Relaxed structures from a DFT study of these cases:
- an O vacancy with added H near the interface of monoclinic HfO2(001) on amorphous SiO2
- an O vacancy near the interface of monoclinic HfO2(001) on amorphous SiO2

They can include metastable forms and reference structures, such as a clean host or a free molecule. Learned potentials proposed many of the starting structures, and made any amorphous part.

A periodic cell (HHf50O177Si39, net moment 1 μB), relaxed in r2SCAN:
267
Lattice="11.4649 0 0 0.1224 11.5557 0 0 0 26.6217" pbc="T T T"
O 10.498 1.845 0.107
O 0.538 4.087 0.062
O 2.891 8.653 0.09
O 7.939 8.857 0.127
O 3.454 11.328 0.095
O 1.2 6.73 0.208
O 6.126 4.167 0.306
O 2.779 2.305 0.511
O 0.588 9.304 0.513
O 7.453 0.263 0.622
O 9.633 5.284 0.552
Hf 5.681 11.411 0.686
O 5.477 7.014 0.754
Hf 3.565 6.784 0.924
Hf 9.994 9.018 0.979
Hf 0.78 2.239 1.231
Hf 7.737 4.501 1.243
Hf 9.123 0.797 1.408
Hf 4.712 3.195 1.391
Hf 0.133 5.589 1.591
Hf 2.409 10.102 1.557
O 3.599 4.912 1.747
Hf 6.827 8 1.692
O 1.192 0.319 1.781
O 8.3 2.698 1.809
O 5.849 9.737 1.892
O 10.633 7.358 2.006
O 5.465 1.451 2.366
O 10.128 10.697 2.405
O 7.746 6.17 2.475
O 0.911 3.777 2.553
O 3.29 8.353 2.566
O 10.812 1.754 2.748
O 8.618 8.675 2.731
O 6.287 4.03 2.83
O 1.66 6.276 2.841
O 3.851 10.972 2.788
O 3.538 2.864 3.236
O 10.333 5.126 3.247
O 8.14 0.569 3.289
O 1.247 9.743 3.276
O 5.89 7.591 3.506
Hf 0.213 0.01 3.662
Hf 7.143 2.305 3.693
Hf 2.616 4.631 3.707
Hf 9.496 6.977 3.721
Hf 4.834 9.359 3.755
Hf 3.972 1.063 4.036
Hf 1.773 7.939 4.135
Hf 8.668 10.312 4.104
Hf 10.859 3.362 4.166
Hf 6.319 5.696 4.184
O 1.935 0.797 4.416
O 8.853 3.049 4.513
O 4.32 5.403 4.48
O 6.654 10.044 4.459
O 11.226 7.57 4.572
O 5.865 1.326 5.04
O 1.311 3.647 5.111
O 8.225 5.938 5.13
O 10.55 10.561 5.054
O 3.648 8.258 5.164
O 11.15 1.479 5.349
O 6.6 3.792 5.397
O 2.063 6.088 5.429
O 8.948 8.398 5.381
O 4.373 10.736 5.356
O 3.595 2.054 5.914
O 1.363 8.983 5.928
O 8.281 11.309 5.936
O 10.499 4.389 5.976
O 5.958 6.596 6.065
Hf 1.592 1.747 6.298
Hf 6.28 10.971 6.305
Hf 8.479 4.065 6.361
Hf 3.928 6.365 6.388
Hf 10.851 8.632 6.35
Hf 9.905 0.428 6.722
Hf 5.318 2.758 6.727
Hf 0.775 5.072 6.8
Hf 7.703 7.355 6.799
Hf 3.107 9.663 6.751
O 8.971 2.248 7.143
O 4.361 4.539 7.146
O 6.71 9.13 7.101
O 2.139 11.457 7.051
O 11.317 6.866 7.243
O 6.213 1.058 7.667
O 1.654 3.362 7.726
O 10.882 10.287 7.655
O 8.58 5.659 7.79
O 4.005 7.966 7.772
O 4.781 10.532 7.942
O 0.101 1.302 7.966
O 7.016 3.635 8.009
O 9.351 8.206 8.037
O 2.446 5.928 8.055
O 8.83 0.097 8.532
O 2.009 9.311 8.518
O 4.279 2.44 8.554
O 11.158 4.719 8.644
O 6.671 7.046 8.696
Hf 7.914 1.886 8.92
Hf 1.093 11.127 8.893
Hf 3.32 4.218 8.989
Hf 5.668 8.819 8.95
Hf 10.235 6.529 9.078
Hf 4.705 0.608 9.299
Hf 0.164 2.904 9.393
Hf 9.385 9.843 9.365
Hf 7.101 5.217 9.453
Hf 2.496 7.567 9.463
O 2.708 0.265 9.687
O 7.392 9.558 9.723
O 9.639 2.453 9.887
O 5.092 4.902 9.862
O 0.532 7.116 9.931
O 11.264 10.143 10.217
O 6.592 0.852 10.266
O 2.029 3.183 10.326
O 8.969 5.41 10.444
O 4.429 7.744 10.396
O 5.137 10.242 10.523
O 0.464 1.006 10.566
O 7.337 3.306 10.557
O 2.827 5.61 10.653
O 9.695 7.945 10.72
O 4.319 1.625 11.092
O 2.112 8.858 11.119
O 8.967 10.97 11.147
O 11.258 3.873 11.289
O 6.708 6.118 11.508
Hf 2.316 1.229 11.554
Hf 9.22 3.629 11.623
Hf 4.705 5.93 11.636
Hf 7.061 10.467 11.612
Hf 0.119 8.268 11.719
Hf 6.13 2.206 11.812
Hf 10.75 11.549 11.846
Hf 3.855 9.483 11.911
Hf 1.554 4.604 12.063
Hf 8.422 7.022 12.331
O 7.527 8.754 12.352
O 3.025 11.159 12.373
O 5.009 3.865 12.498
O 1.468 6.895 12.584
O 10.996 9.846 12.724
O 9.63 1.662 12.824
O 7.203 0.675 12.9
O 2.544 2.908 12.89
O 4.018 7.725 13.005
O 7.598 3.081 13.077
O 9.378 4.913 13.133
O 5.461 10.52 13.096
O 0.686 0.675 13.167
O 10.482 7.071 13.158
O 3.294 5.408 13.287
O 4.762 1.609 13.642
Si 4.008 3.13 13.578
Si 2.726 6.902 13.598
Si 8.238 1.712 13.676
O 0.492 4.808 13.699
Si 10.595 5.605 13.971
Si 5.018 0.051 14.257
O 8.055 6.889 14.294
O 1.598 9.843 14.269
Si 0.829 11.306 14.484
O 3.962 3.597 15.084
O 2.317 7.425 15.075
O 3.921 10.996 15.088
O 10.79 11.026 15.085
O 8.184 1.679 15.302
O 6.109 0.261 15.419
Si 1.595 8.806 15.53
O 8.946 9.083 15.491
O 10.427 5.464 15.584
O 1.536 0.441 15.719
Si 8.146 7.663 15.683
O 11.504 8.606 15.892
Si 10.33 9.739 15.977
O 6.646 7.933 16.199
Si 6.876 1.384 16.274
Si 2.897 11.123 16.317
O 6.006 2.753 16.511
Si 4.617 3.616 16.549
O 2.377 9.621 16.706
O 4.763 5.184 16.929
O 8.835 6.856 16.942
Si 10.124 5.899 17.116
O 3.515 2.966 17.524
O 4.444 7.815 17.478
O 10.191 10.235 17.493
O 3.461 0.308 17.567
Si 6.009 8.264 17.631
O 7.195 0.731 17.72
O 11.369 6.741 17.721
O 2.422 6.096 17.871
Si 4.026 6.288 17.902
O 6.367 9.805 17.909
O 9.939 4.7 18.246
Si 3.118 1.67 18.386
O 1.546 1.655 18.71
Si 1.101 6.42 18.744
Si 7.041 11.021 18.729
O 6.559 7.377 18.876
Si 10.072 10.536 19.061
H 5.756 4.888 19.168
O 10.77 0.325 19.401
O 8.482 10.658 19.398
O 0.669 5.143 19.637
O 4.048 1.731 19.693
Si 10.714 4.355 19.673
O 1.377 7.692 19.682
Si 0.394 1.432 19.826
Si 6.203 6.119 19.831
O 11.015 2.795 19.907
O 10.774 9.349 19.917
O 5.938 11.316 19.873
O 7.618 5.683 20.456
Si 0.754 8.911 20.515
O 1.839 10.126 20.469
Si 4.861 0.763 20.696
O 9.911 4.791 21.014
O 5.235 6.548 21.092
O 1.167 0.995 21.208
O 5.934 1.644 21.519
O 3.686 0.015 21.568
Si 2.205 11.247 21.599
Si 8.458 5.043 21.653
O 5.186 4.067 21.95
O 0.561 8.485 22.069
O 7.759 3.634 22.163
Si 6.288 2.959 22.373
Si 4.994 5.619 22.39
O 8.498 6.168 22.84
O 3.55 5.791 23.049
O 1.727 10.618 23.039
Si 0.757 9.34 23.425
O 6.049 5.889 23.592
O 6.087 2.455 23.911
Si 7.425 6.598 23.993
O 10.786 9.816 23.971
O 10.126 0.708 24.336
O 7.128 8.155 24.278
O 11.273 2.982 24.417
O 1.711 4.724 24.38
Si 3.241 5.188 24.529
O 8.283 10.41 24.504
O 3.533 1.439 24.587
O 1.344 8.4 24.601
O 10.675 5.476 24.78
Si 9.809 10.771 24.812
Si 4.82 2.433 24.897
O 4.163 3.9 24.899
Si 0.337 4.367 25.075
Si 11.102 1.612 25.209
Si 7.277 9.414 25.307
O 8.075 5.999 25.373
O 1.13 1.054 25.672
O 3.5 6.248 25.667
O 5.941 10.2 25.718
Si 9.646 6.19 25.797
Si 2.764 1.096 25.978
O 10.107 7.701 26.016
Si 1.392 8.216 26.199
O 5.214 1.834 26.372
O 9.977 10.771 26.43

A periodic cell (HHf50O177Si39, net moment 1 μB), relaxed in r2SCAN:
267
Lattice="11.4649 0 0 0.1224 11.5557 0 0 0 26.6217" pbc="T T T"
O 10.478 1.834 0.103
O 0.514 4.078 0.054
O 2.873 8.64 0.083
O 7.924 8.837 0.11
O 3.434 11.316 0.087
O 1.167 6.729 0.191
O 6.136 4.157 0.299
O 2.764 2.293 0.507
O 9.626 5.296 0.527
O 0.578 9.305 0.505
O 7.441 0.248 0.622
Hf 5.666 11.402 0.685
O 5.451 7.009 0.75
Hf 3.54 6.777 0.933
Hf 9.983 9.016 0.97
Hf 0.766 2.233 1.222
Hf 7.743 4.491 1.238
Hf 9.111 0.787 1.401
Hf 4.711 3.189 1.383
Hf 2.396 10.095 1.547
Hf 0.122 5.585 1.579
O 3.596 4.899 1.743
Hf 6.814 7.987 1.678
O 1.18 0.313 1.772
O 8.296 2.688 1.805
O 5.843 9.726 1.886
O 10.62 7.354 1.995
O 5.462 1.446 2.362
O 10.12 10.69 2.395
O 0.903 3.772 2.543
O 7.738 6.164 2.463
O 3.281 8.352 2.562
O 10.803 1.748 2.741
O 8.605 8.67 2.72
O 6.283 4.022 2.822
O 1.664 6.274 2.817
O 3.848 10.968 2.775
O 3.534 2.856 3.23
O 10.321 5.119 3.232
O 8.133 0.561 3.285
O 1.239 9.738 3.271
O 5.881 7.582 3.497
Hf 0.206 0.004 3.654
Hf 7.135 2.297 3.687
Hf 2.611 4.622 3.695
Hf 9.486 6.973 3.709
Hf 4.828 9.352 3.747
Hf 3.966 1.056 4.028
Hf 1.766 7.934 4.126
Hf 8.66 10.303 4.096
Hf 10.852 3.356 4.155
Hf 6.311 5.689 4.174
O 1.929 0.79 4.408
O 8.846 3.043 4.503
O 4.313 5.394 4.473
O 6.646 10.036 4.454
O 11.219 7.566 4.557
O 5.859 1.318 5.035
O 10.542 10.554 5.044
O 1.305 3.639 5.102
O 8.216 5.931 5.117
O 3.642 8.251 5.158
O 11.144 1.472 5.34
O 4.365 10.729 5.347
O 6.593 3.784 5.39
O 2.055 6.082 5.412
O 8.94 8.391 5.371
O 3.59 2.047 5.909
O 1.358 8.974 5.921
O 8.274 11.3 5.929
O 10.492 4.38 5.964
O 5.951 6.591 6.056
Hf 1.586 1.741 6.289
Hf 8.473 4.058 6.35
Hf 10.844 8.625 6.34
Hf 6.273 10.965 6.298
Hf 3.92 6.36 6.377
Hf 9.899 0.42 6.711
Hf 5.312 2.751 6.72
Hf 3.102 9.657 6.744
Hf 0.769 5.065 6.787
Hf 7.695 7.349 6.789
O 2.135 11.451 7.044
O 8.963 2.239 7.131
O 4.359 4.535 7.14
O 6.706 9.125 7.098
O 11.301 6.854 7.221
O 10.877 10.281 7.644
O 6.207 1.051 7.659
O 1.652 3.355 7.719
O 8.572 5.655 7.773
O 4 7.958 7.769
O 4.775 10.525 7.935
O 0.096 1.295 7.955
O 7.014 3.631 8.003
O 2.438 5.925 8.037
O 9.344 8.2 8.03
O 8.821 0.089 8.521
O 2.006 9.307 8.509
O 4.279 2.437 8.553
O 11.155 4.712 8.63
O 6.666 7.039 8.69
Hf 7.908 1.879 8.911
Hf 5.663 8.812 8.945
Hf 1.089 11.121 8.885
Hf 3.317 4.214 8.977
Hf 10.225 6.518 9.064
Hf 4.699 0.601 9.294
Hf 0.159 2.896 9.381
Hf 7.104 5.21 9.442
Hf 9.375 9.839 9.353
Hf 2.491 7.561 9.453
O 2.704 0.26 9.682
O 7.387 9.544 9.724
O 9.634 2.449 9.872
O 5.098 4.898 9.86
O 0.519 7.129 9.893
O 11.254 10.132 10.203
O 6.587 0.848 10.256
O 2.027 3.172 10.32
O 8.966 5.389 10.413
O 4.425 7.738 10.4
O 5.132 10.237 10.514
O 0.46 0.996 10.554
O 7.333 3.3 10.551
O 2.831 5.595 10.622
O 9.679 7.928 10.724
O 4.318 1.611 11.096
O 2.101 8.863 11.103
O 8.962 10.965 11.135
O 11.253 3.866 11.271
O 6.714 6.125 11.53
Hf 2.31 1.229 11.552
Hf 9.215 3.629 11.608
Hf 4.709 5.925 11.623
Hf 7.054 10.464 11.605
Hf 0.103 8.265 11.689
Hf 6.129 2.201 11.806
Hf 10.746 11.541 11.835
Hf 3.84 9.487 11.903
Hf 1.557 4.592 12.037
Hf 8.422 7.038 12.373
O 7.521 8.762 12.373
O 3.004 11.156 12.371
O 5.011 3.864 12.483
O 1.456 6.851 12.485
O 10.983 9.839 12.708
O 9.631 1.661 12.79
O 7.204 0.667 12.882
O 2.557 2.905 12.895
O 3.968 7.753 13.026
O 7.604 3.072 13.075
O 9.362 4.941 13.108
O 5.443 10.521 13.086
O 0.68 0.705 13.159
O 10.502 7.078 13.159
O 3.281 5.417 13.264
Si 4.022 3.134 13.578
Si 2.671 6.901 13.552
O 4.777 1.612 13.656
Si 8.248 1.696 13.653
O 0.489 4.794 13.669
Si 10.599 5.6 13.947
Si 5.019 0.045 14.257
O 1.54 9.88 14.263
O 8.136 6.959 14.361
Si 0.802 11.353 14.487
O 2.119 7.423 14.984
O 10.743 11.106 15.046
O 4.029 3.65 15.07
O 3.906 11.026 15.09
O 8.22 1.623 15.275
O 6.137 0.201 15.402
Si 1.499 8.827 15.501
O 10.429 5.423 15.553
O 8.87 9.216 15.558
O 1.51 0.424 15.752
Si 8.248 7.708 15.766
O 11.42 8.703 15.935
Si 10.274 9.866 15.999
Si 6.922 1.317 16.25
Si 2.878 11.087 16.319
O 6.766 7.774 16.391
O 6.052 2.676 16.474
Si 4.686 3.551 16.539
O 2.385 9.561 16.659
O 4.944 5.071 17.028
O 9.128 7.018 16.978
Si 10.322 5.931 17.085
Si 3.887 6.341 17.144
O 3.535 2.871 17.434
O 0.272 6.585 17.546
O 10.192 10.423 17.497
O 3.408 0.232 17.609
O 7.251 0.702 17.705
O 4.576 7.725 17.68
Si 6.115 8.235 17.783
O 6.41 9.811 17.9
O 2.736 5.954 18.235
O 10.048 4.792 18.252
Si 3.103 1.639 18.367
O 1.534 1.683 18.711
Si 7.065 11.023 18.74
Si 1.287 6.386 18.793
O 6.685 7.541 19.134
Si 10.079 10.61 19.086
H 5.221 5.433 19.231
O 8.492 10.674 19.444
O 10.752 0.395 19.494
O 1.415 7.758 19.62
O 4.036 1.73 19.67
Si 10.748 4.432 19.706
O 0.69 5.235 19.757
Si 0.407 1.492 19.863
O 11.058 2.873 19.949
O 10.801 9.383 19.864
O 5.943 11.334 19.86
Si 6.148 6.265 19.971
O 7.434 5.376 20.349
Si 0.777 8.948 20.476
O 1.841 10.182 20.454
Si 4.857 0.776 20.68
O 9.848 4.856 20.987
O 1.202 1.051 21.231
O 5.375 6.71 21.347
O 5.915 1.679 21.493
O 3.699 0.029 21.571
Si 8.37 4.992 21.598
Si 2.214 11.28 21.602
O 5.228 4.127 21.968
O 0.577 8.508 22.029
O 7.782 3.581 22.215
Si 6.281 2.964 22.382
Si 5.01 5.646 22.506
O 8.318 6.194 22.71
O 1.725 10.632 23.032
O 3.527 5.774 23.074
Si 0.755 9.348 23.399
O 5.989 5.832 23.784
O 6.054 2.434 23.905
O 10.776 9.814 23.938
Si 7.377 6.598 23.985
O 10.107 0.696 24.326
O 7.087 8.157 24.259
O 11.223 2.977 24.414
O 1.697 4.67 24.371
Si 3.213 5.159 24.549
O 8.27 10.394 24.491
O 3.514 1.42 24.585
O 1.333 8.408 24.583
O 10.687 5.49 24.755
Si 9.797 10.755 24.794
Si 4.798 2.413 24.898
O 4.141 3.877 24.928
Si 0.315 4.352 25.065
Si 11.074 1.603 25.203
O 8.111 6.013 25.317
Si 7.257 9.407 25.294
O 1.109 1.056 25.665
O 3.455 6.221 25.685
O 5.928 10.199 25.715
Si 9.66 6.207 25.774
Si 2.741 1.084 25.974
O 10.117 7.718 25.996
Si 1.373 8.215 26.182
O 5.202 1.82 26.372
O 9.964 10.758 26.413

A periodic cell (HHf50O177Si39, charge -1), relaxed in r2SCAN:
267
Lattice="11.4649 0 0 0.1224 11.5557 0 0 0 26.6217" pbc="T T T"
O 10.486 1.835 0.13
O 0.511 4.088 0.085
O 2.876 8.655 0.112
O 7.924 8.831 0.124
O 3.447 11.331 0.114
O 1.176 6.737 0.222
O 6.153 4.175 0.332
O 2.77 2.309 0.531
O 9.61 5.313 0.53
O 0.579 9.31 0.54
O 7.453 0.255 0.636
Hf 5.678 11.41 0.702
O 5.45 7.023 0.777
Hf 3.54 6.788 0.964
Hf 9.982 9.022 0.998
Hf 0.77 2.242 1.256
Hf 7.753 4.5 1.284
Hf 9.115 0.797 1.435
Hf 4.721 3.202 1.414
Hf 0.117 5.596 1.61
Hf 2.397 10.105 1.583
Hf 6.809 8.001 1.711
O 1.182 0.323 1.797
O 8.304 2.695 1.838
O 3.599 4.91 1.763
O 5.839 9.742 1.907
O 10.616 7.363 2.022
O 5.46 1.45 2.38
O 10.119 10.698 2.416
O 7.733 6.178 2.495
O 0.898 3.784 2.569
O 3.277 8.358 2.591
O 8.602 8.682 2.746
O 10.803 1.757 2.766
O 1.656 6.282 2.846
O 3.839 10.974 2.811
O 6.284 4.027 2.856
O 3.537 2.871 3.25
O 10.302 5.125 3.243
O 8.13 0.571 3.308
O 1.235 9.749 3.301
O 5.878 7.599 3.524
Hf 0.201 0.018 3.69
Hf 7.136 2.308 3.728
Hf 2.608 4.636 3.728
Hf 9.48 6.987 3.747
Hf 4.824 9.368 3.784
Hf 3.959 1.07 4.059
Hf 8.655 10.315 4.134
Hf 10.845 3.37 4.19
Hf 6.307 5.703 4.213
Hf 1.762 7.945 4.167
O 1.921 0.812 4.424
O 8.843 3.047 4.542
O 4.308 5.416 4.491
O 6.639 10.054 4.48
O 11.214 7.566 4.596
O 5.855 1.335 5.064
O 1.298 3.66 5.118
O 8.213 5.951 5.15
O 10.536 10.573 5.071
O 3.638 8.272 5.19
O 11.136 1.494 5.367
O 6.595 3.805 5.42
O 2.054 6.101 5.439
O 8.938 8.41 5.399
O 4.361 10.747 5.378
O 3.581 2.063 5.921
O 10.483 4.414 5.978
O 1.353 8.987 5.954
O 8.264 11.325 5.951
O 5.944 6.606 6.083
Hf 1.577 1.762 6.319
Hf 6.263 10.985 6.337
Hf 8.466 4.071 6.401
Hf 3.913 6.38 6.415
Hf 10.837 8.642 6.382
Hf 9.879 0.449 6.759
Hf 5.302 2.77 6.753
Hf 0.759 5.087 6.824
Hf 7.687 7.363 6.837
Hf 3.095 9.676 6.79
O 4.341 4.551 7.143
O 6.697 9.144 7.114
O 2.123 11.467 7.054
O 8.951 2.265 7.182
O 11.331 6.896 7.291
O 6.197 1.066 7.703
O 1.631 3.376 7.722
O 10.863 10.299 7.67
O 8.566 5.664 7.814
O 3.995 7.973 7.805
O 0.083 1.315 7.975
O 6.992 3.641 8.037
O 4.768 10.548 7.964
O 2.431 5.938 8.067
O 9.344 8.207 8.055
O 8.804 0.11 8.55
O 4.259 2.462 8.545
O 11.122 4.727 8.631
O 2.003 9.333 8.56
O 6.663 7.065 8.713
Hf 1.096 11.168 8.92
Hf 7.866 1.897 8.985
Hf 3.317 4.241 9.013
Hf 5.667 8.848 8.976
Hf 10.217 6.536 9.119
Hf 4.689 0.638 9.342
Hf 0.131 2.922 9.407
Hf 9.402 9.859 9.388
Hf 7.077 5.218 9.497
Hf 2.482 7.574 9.503
O 2.694 0.329 9.679
O 7.399 9.569 9.723
O 9.61 2.446 9.905
O 5.066 4.972 9.85
O 0.54 7.037 10.024
O 11.287 10.18 10.22
O 6.553 0.867 10.347
O 1.978 3.264 10.312
O 4.429 7.795 10.441
O 8.947 5.435 10.473
O 0.468 1.046 10.584
O 7.304 3.321 10.603
O 5.127 10.249 10.551
O 2.828 5.681 10.665
O 9.727 7.951 10.73
O 4.264 1.755 11.044
O 8.993 10.977 11.135
O 2.108 8.782 11.187
O 11.189 3.932 11.255
O 6.694 6.161 11.514
Hf 2.328 1.3 11.595
Hf 9.151 3.591 11.644
Hf 4.686 6.034 11.648
Hf 7.076 10.456 11.627
Hf 0.166 8.207 11.81
Hf 10.773 11.534 11.856
Hf 6.017 2.151 11.987
Hf 1.445 4.714 12.016
Hf 3.872 9.455 11.984
Hf 8.442 7.01 12.328
O 7.589 8.746 12.343
O 3.058 11.176 12.277
O 5.06 3.965 12.487
O 10.968 9.811 12.714
O 9.657 1.664 12.809
O 2.521 3.047 12.836
O 1.512 6.835 12.809
O 7.295 0.556 12.932
O 7.593 2.998 13.129
O 10.497 6.981 13.122
O 4.014 7.663 13.105
O 5.5 10.354 13.123
O 0.713 0.774 13.162
O 9.298 4.887 13.153
O 3.289 5.353 13.261
Si 3.803 3.796 13.511
O 4.91 1.418 13.564
Si 8.276 1.632 13.685
O 0.425 4.692 13.696
Si 10.554 5.529 13.965
Si 2.72 6.999 13.996
O 1.616 10.005 14.123
Si 5.225 11.516 14.246
O 8.157 6.946 14.327
Si 0.87 11.42 14.488
O 4.048 3.493 15.025
O 3.977 10.94 15.074
O 10.826 11.107 15.059
Si 1.636 8.765 15.195
O 8.252 1.572 15.311
O 6.198 0.08 15.438
O 3.187 6.349 15.471
O 8.953 9.193 15.514
O 10.408 5.409 15.575
O 11.52 8.6 15.635
Si 8.254 7.721 15.713
O 1.603 0.442 15.751
Si 10.411 9.764 15.903
Si 6.936 1.241 16.254
O 6.756 7.853 16.283
Si 2.922 11.001 16.27
O 6.061 2.606 16.481
Si 4.681 3.457 16.497
O 2.375 9.483 16.51
O 4.864 5.003 16.948
Si 3.8 6.258 16.951
O 9.048 6.994 16.967
Si 10.254 5.929 17.092
O 3.539 2.764 17.395
O 4.509 7.641 17.422
O 10.403 10.186 17.458
O 3.425 0.1 17.607
O 0.154 6.65 17.594
O 7.25 0.637 17.725
Si 6.018 8.188 17.661
O 6.278 9.758 17.919
O 2.647 5.941 18.048
O 10.007 4.75 18.228
Si 3.122 1.525 18.324
O 1.553 1.592 18.68
Si 1.255 6.352 18.74
Si 7.064 10.925 18.714
O 6.544 7.431 18.997
Si 10.137 10.47 19.011
H 5.179 5.271 19.206
O 8.53 10.497 19.293
O 10.749 0.3 19.416
O 4.072 1.631 19.619
Si 10.74 4.36 19.654
O 0.694 5.146 19.671
O 1.451 7.652 19.669
Si 0.398 1.404 19.8
O 11.045 2.792 19.88
Si 6.084 6.174 19.896
O 10.832 9.299 19.898
O 6.036 11.275 19.919
O 7.424 5.374 20.304
Si 0.81 8.863 20.497
O 1.878 10.094 20.458
Si 4.887 0.717 20.666
O 9.84 4.79 20.942
O 1.181 0.97 21.181
O 5.32 6.657 21.27
O 5.894 1.664 21.498
Si 8.363 4.979 21.549
Si 2.224 11.226 21.578
O 3.831 11.542 21.553
O 5.196 4.106 21.979
O 0.604 8.458 22.062
O 7.756 3.584 22.186
Si 6.263 2.952 22.377
Si 4.996 5.64 22.482
O 8.334 6.196 22.651
O 1.738 10.608 23.023
O 3.531 5.785 23.095
Si 0.767 9.332 23.412
O 6.009 5.863 23.725
O 6.06 2.429 23.907
Si 7.406 6.611 23.936
O 10.787 9.814 23.938
O 7.115 8.168 24.245
O 10.126 0.697 24.348
O 11.226 2.986 24.446
O 1.724 4.65 24.41
O 8.286 10.398 24.508
O 3.522 1.441 24.612
Si 3.234 5.17 24.573
O 1.339 8.415 24.616
O 10.723 5.51 24.776
Si 9.815 10.753 24.81
Si 4.814 2.424 24.917
O 4.18 3.899 24.943
Si 0.331 4.358 25.096
Si 11.085 1.608 25.231
O 8.142 6.018 25.258
Si 7.27 9.404 25.304
O 1.12 1.062 25.685
O 3.464 6.236 25.708
O 5.943 10.201 25.726
Si 9.669 6.219 25.775
Si 2.752 1.099 26.002
O 10.124 7.729 26.014
Si 1.377 8.225 26.216
O 5.219 1.836 26.392
O 9.978 10.753 26.428
